Crystal & Space group & Theory & Bulk modulus [GPa] \\
\hline
intermetallic Co2Pt2Cu3 & I4mm, No. 107 & EAM (force field) & 156 \\